Calculated properties

monoclinic Mg₂ZnN₂ [C2/m], neutral Mg antisite on the Zn site (Mg_Zn), 40-atom supercell, elemental reference states / HSE06 (remark: doubtful: it includes the strain energy of another functional's geometry) / formation energy -0.85 eV
tetragonal SrRu₂SiP [I4mm] / optB86b-vdW / density of states within about 0.2 eV of the Fermi level 0.448 states/eV per atom
cubic Zr₆AuGa [Pm-3], neutral Ga-site vacancy (V_Ga), 32-atom supercell, elemental reference states / r²SCAN / formation energy 4.30 eV
tetragonal Ta₂NbGa₂ [P4/mbm], (100) facet, 3.4 Å thick layer / WC (remark: doubtful: it includes the strain energy of another functional's geometry) / surface energy 2.74 J/m²
trigonal ordered YCuGe₀.₅Sn₀.₅ [P3m1], neutral Y-site vacancy (V_Y) (site 1 of 2), 24-atom supercell, elemental reference states / r²SCAN+SOC (remark: doubtful: it includes the strain energy of another functional's geometry) / formation energy 3.56 eV
orthorhombic Fe₄PtPd₃ [Cmmm], neutral Pd antisite on the Fe site (Pd_Fe), 32-atom host supercell / r²SCAN / mean outward shift of the defect site's first shell of neighbours 0.022 Å / largest shift of a host atom 0.048 Å
cuprite (copper(I) oxide), (311) facet, 3.8 Å thick layer / r²SCAN+D4 (remark: doubtful: it includes the strain energy of another functional's geometry) / surface energy 1.11 J/m²
tetragonal SrNiSn₃ [I4mm] / OFR2 / density of states within about 0.4 eV of the Fermi level 0.356 states/eV per atom